Calculations on an oxygen vacancy defect next to niobium replacing zirconium (Vac_O–Nb_Zr) in m-zirconium dioxide (charge 0, spin 1/2, on the O site with 4 Zr at a mean 2.21 Å, about C1 symmetry, nucleus: O with 1 Nb at 2.04 Å and 2 Zr at 2.07 to 2.14 Å, 2.04 Å from the atom with the most spin) with DD-PBE0 on HSE06 geometries (remark: the sign means little, as η is near 1) yield an eQV_zz/h at the ¹⁷O nucleus of -1.45 MHz.
Calculations on interstitial fluorine next to silicon on the carbon site (F_i–Si_C) in 4H-silicon carbide (lowest-energy configuration for each charge state) with HSE06 hybrid DFT (remark: not checked against measurements) yield a trace of the relaxation volume tensor for q = +1, EF at the VBM of 22.2 Å^3, a trace of the relaxation volume tensor for q = +1, EF at the CBM of 22.6 Å^3, a dΔE_f/dε for (001) in-plane biaxial strain (positive in tension), q = +1, εF = 0 at the VBM of -512 meV/%, a strain derivative of the defect formation energy for uniaxial stress along [100] (tensile strain positive), charge state +1, EF at the VBM, minimum over defect orientations of -217 meV/% and a strain coefficient of the formation energy (tension positive) for uniaxial loading along [100] with free lateral relaxation, most positive over orientations, charge +1, Fermi level at EV of -196 meV/%.
With PBEsol on HSE06 geometries, we obtain for a Si vacancy (charge -1; spin moment 1 μB; 7.3 Å into the Si0.75Ge0.25 from the Si0.75Ge0.25/SiO2 interface at the channel's upper face; nearest its centre are Ge at 2.0 Å, Ge at 2.0 Å and Si at 2.0 Å) in a stack of HfO2/SiO2 on Si0.75Ge0.25(001) strained to Si (remark: atoms' shifts narrowly missed their lab check; one small model of the interface; the alloy is an ordered stand-in) an initial-state ΔBE(Si 2p) due to the defect (single atom, lower ΔBE of 2 site types 3.7 Å from defect center) of -0.25 eV, a defect-induced Si 2p core-level binding energy shift (initial-state approximation, single atom at 3.7 Å from the defect centre, higher-valued of 2 groups there) of -0.18 eV, a defect-induced Si 2p BE shift without final-state effects (mean of 2 atoms 3.8 Å from the defect center, lower signed value of the 2 site types there) of -0.32 eV, a mean defect-induced chemical shift of the silicon 2p binding energy (initial state, 2 atoms, higher-valued of 2 environments at 3.8 Å from the defect centre) of -0.22 eV, a defect-induced Si 2p BE shift without final-state effects (mean of 2 atoms 3.9 Å from the defect center, lower signed value of the 2 site types there) of -0.32 eV and a mean defect-induced chemical shift of the silicon 2p binding energy (initial state, 2 atoms, higher-valued of 2 environments at 3.9 Å from the defect centre) of -0.28 eV.
With r2SCAN meta-GGA, we obtain for interstitial H in amorphous In-Sn-Zn oxide (In:Sn:Zn = 1:1:1) (mean over O sites bonded to 1 In + 3 Zn) (remark: a learned potential made the glass; not checked against measurements) a relative site energy versus the average O site (q = +1) of -0.21 eV.
With optB86b-vdW on r2SCAN geometries, we obtain for indium replacing nitrogen (In_N) in HfN (hafnium mononitride) [Fm-3m] (remark: not checked against measurements) an E_sol(In) vs. bulk In and N2 of 11.01 eV.
With r2SCAN meta-GGA, we obtain for diffusion of the pair of substitutional P and a vacancy on Rh sites along the Σ5 (310)[001] symmetric tilt grain boundary in CsCl-type RhAl (remark: not checked against measurements; a path might leave an antisite behind) a migration energy along [1-30] of 4.47 eV, a lowest activation energy for migration along the boundary minus that in the bulk of -1.50 eV and a migration barrier in the easiest direction minus the bulk's, plus the segregation energy of -4.38 eV.
Calculations on germanium replacing yttrium next to calcium replacing yttrium (Ge_Y–Ca_Y) in cubic yttria [Ia-3] (charge +2, spin 1, on the Y site with 6 O at a mean 2.28 Å and the Y site with 6 O at a mean 2.28 Å, about C1 symmetry, nucleus: O with 2 Y at 2.24 to 2.29 Å and 1 Ca at 2.38 Å, with the most spin) with PBEsol on HSE06 geometries yield a Fermi contact hyperfine coupling a_iso of ¹⁷O of -11.3 MHz, a ¹⁷O dipolar hyperfine coupling T (A∥ = a_iso + 2T) of -47.1 MHz, an eQV_zz/h at the ¹⁷O nucleus of -11.2 MHz and a net spin within the atom's Voronoi cell of 0.652 electrons.
With PBEsol on r2SCAN geometries, we obtain for an extra Ag atom in amorphous Si3N4 (charge +1, Fermi level at mid-gap, mean over cells' lowest sites) (remark: not checked against measurements; a learned potential made the glass; the guest binds to a flaw of the glass in some cells) a heat of solution relative to bulk Ag of 1.47 eV and a solution energy relative to an isolated Ag atom of -1.62 eV.
Calculations on an O atom (bonded to 4 In; 2.60 Å from the defect) at an O vacancy with one H 3.2 Å away (charge -1; as H on metal; the missing O was bonded to 4 In; the metals nearest to the vacant site are In at 1.8 Å, In at 1.8 Å, In at 2.4 Å, In at 3.8 Å and In at 3.8 Å) in non-crystalline In-Ga oxide of metal composition In:Ga = 3:1 with r2SCAN meta-GGA (remark: such values missed their lab check; a learned potential made the glass; metals trap two of the electrons, and in HSE06 such forms are almost never as stable as charge +1) yield a nuclear quadrupole coupling constant C_Q of ¹⁷O of -1.66 MHz and an asymmetry parameter η of the electric field gradient tensor of 0.40.
Calculations on the etch step (*NH)SiF(CH3)2 + HF(g) + H2O(g) → *NH2 + H2O(g) + SiF2(CH3)2(g) (HF breaking the last Si-N back bond, with H2O as the proton's relay) on α-cristobalite SiO2(101) surface with 4.9 single silanols/nm² (in-plane cell area of 1.63 nm²) with HSE06-D3(BJ)//r2SCAN+rVV10 with a CCSD(T) cluster correction (remark: not checked against measurements) yield a ΔE_ads of the co-adsorbed reactant pair (negative if favorable) of -1.19 eV, a ΔE (separated reactants → separated products) of -0.49 eV, an E(adsorbed products) − E(separated reactants) of -1.41 eV and an energy cost of releasing both volatile products from the surface into the gas phase of 0.91 eV.
Calculations on chd adsorbed on Mo(110) precovered with 5.3 Br per nm² (1.12 nm² cell, chd: 1,3-cyclohexadiene) with optB88-vdW//rev-vdW-DF2 (remark: the same calculation in rev-vdW-DF2 missed its lab check on clean surfaces; the layer rearranges into a higher form than its reference, and a lower one may exist) yield an adsorption energy ΔE_ads (exothermic negative) of -1.25 eV and a ΔE_ads relative to the clean surface (positive = weaker adsorption) of 1.19 eV.
Calculations on a parallel bilayer of H-WTe2 on HfS2 in AbC BcB stacking (anion positions in capital letters, lowest plane first, strained to remove the lattice mismatch) with optB86b-vdW (remark: not checked against measurements; rough, as the gap is nearly or fully closed) yield an energy of the valence band top measured from the vacuum level above of -4.913 eV and a conduction-band minimum (CBM) measured from the upper-surface vacuum level of -4.927 eV.